DFT results

InPt (space group Pm-3m) was studied in r2SCAN meta-GGA, where its theoretical density equals 14.55 g/cm³, its signed distance to the hull of all other phases (positive above) equals 159 meV atom⁻¹, its cohesive energy of the solid equals 4.51 eV atom⁻¹ and its total DOS at the Fermi energy equals 0.32 per eV per atom.
Zr6B4AsN3 (space group P63/mmc) (no spin) was studied in r2SCAN meta-GGA, where its theoretical density equals 6.82 g/cm³, its cohesive energy of the solid equals 6.84 eV atom⁻¹ and its total DOS at the Fermi energy equals 0.316 per eV per atom.
Al35SbB12N48 (space group P1) was studied in r2SCAN meta-GGA, where its theoretical density equals 3.32 g/cm³.
GaGeTc (space group Cmcm) was studied in DFT (PBEsol), where its theoretical density equals 9.39 g/cm³ and its signed distance to the hull of all other phases (positive above) equals -13 meV atom⁻¹.
Within r2SCAN meta-GGA, CoFe2Pb (space group Cmcm) is found to have a theoretical density of 10.25 g/cm³, a signed distance to the hull of all other phases (positive above) of 376 meV atom⁻¹, a cohesive energy of the solid of 3.97 eV atom⁻¹ and a total DOS at the Fermi energy of 0.38 per eV per atom.
GdAl23Ge6O48 (space group Pm) was studied in r2SCAN meta-GGA, where its theoretical density equals 4.23 g/cm³, its signed distance to the hull of all other phases (positive above) equals 36 meV atom⁻¹ and its cohesive energy of the solid equals 6.11 eV atom⁻¹.
Within r2SCAN meta-GGA, Ti4TaO2 (space group P63/mmc) is found to have a theoretical density of 7.35 g/cm³, a signed distance to the hull of all other phases (positive above) of 57 meV atom⁻¹, a cohesive energy of the solid of 6.27 eV atom⁻¹ and a total DOS at the Fermi energy of 0.67 per eV per atom.
Al2LaO6Y (space group Pmn21) was studied in r2SCAN meta-GGA, where its theoretical density equals 5.93 g/cm³, its signed distance to the hull of all other phases (positive above) equals 25 meV atom⁻¹ and its cohesive energy of the solid equals 6.83 eV atom⁻¹.
HfOSe (space group P4/nmm) was studied in r2SCAN+rVV10, where its theoretical density equals 10.39 g/cm³, its signed distance to the hull of all other phases (positive above) equals 78 meV atom⁻¹ and its cohesive energy of the solid equals 6.73 eV atom⁻¹.
Ba3Bi3K2 (space group P63/mcm) was studied in r2SCAN+rVV10, where its theoretical density equals 5.33 g/cm³, its signed distance to the hull of all other phases (positive above) equals 66 meV atom⁻¹, its cohesive energy of the solid equals 2.94 eV atom⁻¹ and its total DOS at the Fermi energy equals 0.75 per eV per atom.
Within r2SCAN meta-GGA, sodium hafnate (Na2HfO3) (space group C2/m) is found to have a theoretical density of 6.17 g/cm³, a signed distance to the hull of all other phases (positive above) of -100 meV atom⁻¹ and a cohesive energy of the solid of 5.69 eV atom⁻¹.
Cu2O11Ti5 (space group P1) was studied in r2SCAN+U, where its theoretical density equals 3.86 g/cm³ and its signed distance to the hull of all other phases (positive above) equals 67 meV atom⁻¹.
In2SeTe (space group R3m) was studied in r2SCAN+rVV10, where its theoretical density equals 5.56 g/cm³, its signed distance to the hull of all other phases (positive above) equals 19 meV atom⁻¹ and its cohesive energy of the solid equals 3.15 eV atom⁻¹.
Ni5Te3 (space group Pmmn) was studied in r2SCAN meta-GGA, where its theoretical density equals 8.60 g/cm³, its signed distance to the hull of all other phases (positive above) equals 39 meV atom⁻¹, its cohesive energy of the solid equals 3.87 eV atom⁻¹ and its total DOS at the Fermi energy equals 0.71 per eV per atom.
Ba3NiZn2 (space group Cmcm) was studied in r2SCAN meta-GGA, where its theoretical density equals 4.79 g/cm³, its signed distance to the hull of all other phases (positive above) equals 70 meV atom⁻¹, its cohesive energy of the solid equals 2.37 eV atom⁻¹ and its total DOS at the Fermi energy equals 0.94 per eV per atom.
Within r2SCAN meta-GGA, Cu2KNbS4 (space group Ama2) is found to have a theoretical density of 3.41 g/cm³, a signed distance to the hull of all other phases (positive above) of -8 meV atom⁻¹ and a cohesive energy of the solid of 4.35 eV atom⁻¹.